crystal; symmetry; functional; result
La14ZnIn; P4/mmm; r²SCAN; "n(La 5d) per atom summed over filled states 2.3; La 5d-band center vs. E_F (occupied states) -0.92 eV; n(La 4f) per atom summed over filled states 0.1; La 4f-band center vs. E_F (occupied states) -0.61 eV; n(Zn 3d) per atom summed over filled states 10; Zn 3d-band center vs. E_F (occupied states) -6.66 eV"
orthorhombic AuCdCsTe2; No. 67; r2SCAN+rVV10; "n(Cs 5p) per atom summed over filled states 6.0; occupied Cs 5p band center relative to the valence band maximum -8.70 eV; n(Cd 4d) per atom summed over filled states 10; occupied Cd 4d band center relative to the valence band maximum -8.28 eV; n(Au 5d) per atom summed over filled states 9.8; occupied Au 5d band center relative to the valence band maximum -2.94 eV"
orthorhombic InAuPtPd; No. 47; r²SCAN; "n(In 5s) per atom summed over filled states 1.2; In 5s-band center vs. E_F (occupied states) -6.10 eV; n(In 5p) per atom summed over filled states 2.0; In 5p-band center vs. E_F (occupied states) -4.51 eV"
orthorhombic CoFe5Ta6; No. 71; r²SCAN; "n(Ta 5d) per atom summed over filled states 4.0; Ta 5d-band center vs. E_F (occupied states) -2.83 eV; n(Fe 3d) per atom summed over filled states 6.8; Fe 3d-band center vs. E_F (occupied states) -2.21 eV; n(Co 3d) per atom summed over filled states 7.7; Co 3d-band center vs. E_F (occupied states) -2.88 eV"
Nb4AuIn; Cmmm; r²SCAN; "n(In 5p) per atom summed over filled states 2.4; In 5p-band center vs. E_F (occupied states) -3.33 eV"
tetragonal BPSe4; No. 82; r²SCAN; "n(B 2p) per atom summed over filled states 2.4; n(P 3p) per atom summed over filled states 3.0; n(Se 4p) per atom summed over filled states 4.2; occupied Se 4p band center relative to the valence band maximum -2.76 eV"
orthorhombic VCa2N3; No. 64; r²SCAN; "n(V 3d) per atom summed over filled states 3.2; occupied V 3d band center relative to the valence band maximum -3.03 eV; n(N 2p) per atom summed over filled states 4.4; occupied N 2p band center relative to the valence band maximum -2.17 eV"
orthorhombic Sn3FeV12; No. 47; r²SCAN; "n(Sn 5p) per atom summed over filled states 3.2; Sn 5p-band center vs. E_F (occupied states) -3.52 eV"
orthorhombic Ca3BCNBr2; No. 62; r²SCAN; "n(Br 4p) per atom summed over filled states 5.7; occupied Br 4p band center relative to the valence band maximum -3.92 eV"
monoclinic PtHf2P; No. 11; r²SCAN; "n(Hf 5d) per atom summed over filled states 3.1; Hf 5d-band center vs. E_F (occupied states) -2.83 eV; n(Pt 5d) per atom summed over filled states 8.7; Pt 5d-band center vs. E_F (occupied states) -4.45 eV; n(P 3p) per atom summed over filled states 3.8; P 3p-band center vs. E_F (occupied states) -4.60 eV"
FrAuH2; R-3m; r2SCAN+rVV10; "n(Au 5d) per atom summed over filled states 9.7; occupied Au 5d band center relative to the valence band maximum -1.74 eV; n(H 1s) per atom summed over filled states 1.4; occupied H 1s band center relative to the valence band maximum -1.77 eV"
orthorhombic GaY3Te6; No. 36; r2SCAN+rVV10; "n(Y 4d) per atom summed over filled states 1.8; n(Ga 4s) per atom summed over filled states 1.2; occupied Ga 4s band center relative to the valence band maximum -7.11 eV; n(Ga 4p) per atom summed over filled states 1.9; n(Te 5s) per atom summed over filled states 1.7; occupied Te 5s band center relative to the valence band maximum -10.72 eV"
tetragonal In8RhU2; No. 123; r²SCAN; "n(In 5s) per atom summed over filled states 1.0; In 5s-band center vs. E_F (occupied states) -5.65 eV; n(In 5p) per atom summed over filled states 1.8; In 5p-band center vs. E_F (occupied states) -3.05 eV"
Y3CuSi2; Pnma; r²SCAN; "n(Y 4d) per atom summed over filled states 2.0; Y 4d-band center vs. E_F (occupied states) -1.94 eV; n(Cu 3d) per atom summed over filled states 9.6; Cu 3d-band center vs. E_F (occupied states) -3.62 eV; n(Si 3p) per atom summed over filled states 3.3; Si 3p-band center vs. E_F (occupied states) -2.19 eV"
tetragonal Ir9FeTi2; No. 123; r²SCAN; "n(Ti 3d) per atom summed over filled states 2.8; Ti 3d-band center vs. E_F (occupied states) -2.71 eV; n(Fe 3d) per atom summed over filled states 6.5; Fe 3d-band center vs. E_F (occupied states) -3.61 eV; n(Ir 5d) per atom summed over filled states 7.9; Ir 5d-band center vs. E_F (occupied states) -3.41 eV"
monoclinic AlMnBr6; No. 12; r2SCAN+U+rVV10; "n(Mn 3d) per atom summed over filled states 5.2; occupied Mn 3d band center relative to the valence band maximum -3.91 eV; n(Al 3p) per atom summed over filled states 1.7; n(Br 4p) per atom summed over filled states 5.3; occupied Br 4p band center relative to the valence band maximum -2.01 eV"
orthorhombic Rh3Ru3V2; No. 47; r²SCAN; "n(V 3d) per atom summed over filled states 3.8; V 3d-band center vs. E_F (occupied states) -2.18 eV; n(Ru 4d) per atom summed over filled states 7.2; Ru 4d-band center vs. E_F (occupied states) -2.84 eV; n(Rh 4d) per atom summed over filled states 8.2; Rh 4d-band center vs. E_F (occupied states) -3.20 eV"
tetragonal In6ZrLa; No. 123; r²SCAN; "n(In 5s) per atom summed over filled states 1.1; In 5s-band center vs. E_F (occupied states) -5.52 eV; n(In 5p) per atom summed over filled states 1.9; In 5p-band center vs. E_F (occupied states) -3.19 eV"
rhombohedral AuPd2Ge4; No. 166; r²SCAN; "n(Ge 4p) per atom summed over filled states 2.6; Ge 4p-band center vs. E_F (occupied states) -3.74 eV"
monoclinic C16H10F2N2; No. 14; r2SCAN+rVV10; "n(C 2p) per atom summed over filled states 2.8; occupied C 2p band center relative to the valence band maximum -5.03 eV; n(H 1s) per atom summed over filled states 0.7; occupied H 1s band center relative to the valence band maximum -5.90 eV; n(N 2p) per atom summed over filled states 3.6; occupied N 2p band center relative to the valence band maximum -3.94 eV"
monoclinic VFe2Br8; No. 12; r2SCAN+U+rVV10; "n(Fe 3d) per atom summed over filled states 6.0; occupied Fe 3d band center relative to the valence band maximum -6.13 eV; n(V 3d) per atom summed over filled states 3.6; occupied V 3d band center relative to the valence band maximum -1.12 eV; n(Br 4p) per atom summed over filled states 5.4; occupied Br 4p band center relative to the valence band maximum -2.55 eV"
tetragonal Ni12CoSb3; No. 123; r²SCAN; "n(Co 3d) per atom summed over filled states 7.7; Co 3d-band center vs. E_F (occupied states) -2.92 eV; n(Ni 3d) per atom summed over filled states 8.9; Ni 3d-band center vs. E_F (occupied states) -2.15 eV; n(Sb 5s) per atom summed over filled states 1.6; Sb 5s-band center vs. E_F (occupied states) -11.12 eV"
triclinic IrRh9Mo2; No. 2; r²SCAN; "n(Mo 4d) per atom summed over filled states 5.0; Mo 4d-band center vs. E_F (occupied states) -3.25 eV; n(Rh 4d) per atom summed over filled states 8.2; Rh 4d-band center vs. E_F (occupied states) -3.08 eV; n(Ir 5d) per atom summed over filled states 7.8; Ir 5d-band center vs. E_F (occupied states) -3.65 eV"
Sc3Pt2Si4; C2/m; r²SCAN; "n(Sc 3d) per atom summed over filled states 1.9; Sc 3d-band center vs. E_F (occupied states) -2.41 eV; n(Pt 5d) per atom summed over filled states 9.0; Pt 5d-band center vs. E_F (occupied states) -4.49 eV; n(Si 3p) per atom summed over filled states 3.1; Si 3p-band center vs. E_F (occupied states) -3.94 eV"